With r2SCAN+rVV10, we obtain for monoclinic LaBaAs2Se6 (space group No. 14) an occupied As 4s band center relative to the valence band maximum of -10.52 eV, a number of electrons in occupied 4p states per As atom of 2.8, a number of electrons in occupied 4p states per Se atom of 4.6 and an occupied Se 4p band center relative to the valence band maximum of -2.56 eV.
Calculations on InIrSe3 (space group C2) with r2SCAN+rVV10 yield an occupied Se 4p band center relative to the valence band maximum of -3.19 eV.
Calculations on orthorhombic PaLiRbS3 (space group No. 63) with r2SCAN+rVV10 yield an occupied S 3p band center relative to the valence band maximum of -3.44 eV.
With r2SCAN+rVV10, we obtain for orthorhombic AlZnCsAs2 (space group No. 67) an occupied As 4s band center relative to the valence band maximum of -9.95 eV, a number of electrons in occupied 4p states per As atom of 4.2 and an occupied As 4p band center relative to the valence band maximum of -1.98 eV.
Calculations on monoclinic GaRbS2 (space group No. 15) with r2SCAN+rVV10 yield an occupied S 3p band center relative to the valence band maximum of -1.60 eV.
With r2SCAN+rVV10, we obtain for monoclinic InTl3Cs2Br6 (space group No. 12) an occupied In 5s band center relative to the valence band maximum of -2.44 eV, a number of electrons in occupied 5p states per In atom of 0.8, a number of electrons in occupied 4p states per Br atom of 5.5 and an occupied Br 4p band center relative to the valence band maximum of -1.95 eV.
Calculations on monoclinic NpYTl2Cl8 (space group No. 10) with r2SCAN+U yield an occupied Np 5f band center relative to the valence band maximum of -0.38 eV, a number of electrons in occupied 3p states per Cl atom of 5.4 and an occupied Cl 3p band center relative to the valence band maximum of -3.03 eV.
With r2SCAN+rVV10, we obtain for cubic BiK3Te3 (space group No. 198) an occupied Te 5s band center relative to the valence band maximum of -9.41 eV, a number of electrons in occupied 5p states per Te atom of 4.9 and an occupied Te 5p band center relative to the valence band maximum of -0.89 eV.
With r2SCAN+rVV10, we obtain for rhombohedral HgPbBr2 (space group No. 166) an occupied Br 4p band center relative to the valence band maximum of -2.69 eV.
With r2SCAN+rVV10, we obtain for trigonal CeAgRbCl6 (space group No. 163) an occupied Ce 4f band center relative to the valence band maximum of -1.66 eV, a number of electrons in occupied 3p states per Cl atom of 5.4 and an occupied Cl 3p band center relative to the valence band maximum of -2.27 eV.
With r2SCAN+rVV10, we obtain for rhombohedral Ga2TlCsBr8 (space group No. 148) an occupied Ga 4s band center relative to the valence band maximum of -7.11 eV, a number of electrons in occupied 4p states per Ga atom of 1.6, a number of electrons in occupied 4p states per Br atom of 5.3 and an occupied Br 4p band center relative to the valence band maximum of -1.45 eV.
With r2SCAN+rVV10, we obtain for CaAgSbTe3 (space group P21/m) an occupied Te 5s band center relative to the valence band maximum of -11.03 eV, a number of electrons in occupied 5p states per Te atom of 4.7 and an occupied Te 5p band center relative to the valence band maximum of -2.47 eV.
With r2SCAN+rVV10, we obtain for monoclinic Sn2I3Cl (space group No. 12) an occupied Cl 3p band center relative to the valence band maximum of -2.79 eV.
Calculations on trigonal VBiKCl6 (space group No. 163) with r2SCAN+U+rVV10 yield an occupied V 3d band center relative to the valence band maximum of -0.93 eV, a number of electrons in occupied 3p states per Cl atom of 5.5 and an occupied Cl 3p band center relative to the valence band maximum of -3.59 eV.
Calculations on monoclinic GaTl3Rb2Br6 (space group No. 12) with r2SCAN+rVV10 yield an occupied Ga 4s band center relative to the valence band maximum of -3.06 eV, a number of electrons in occupied 4p states per Ga atom of 0.9, a number of electrons in occupied 4p states per Br atom of 5.5 and an occupied Br 4p band center relative to the valence band maximum of -1.89 eV.
With r2SCAN+rVV10, we obtain for Rb2Ag2ThSe4 (space group C2/m) an occupied Th 5f band center relative to the valence band maximum of -1.45 eV, a number of electrons in occupied 4p states per Se atom of 4.8 and an occupied Se 4p band center relative to the valence band maximum of -2.30 eV.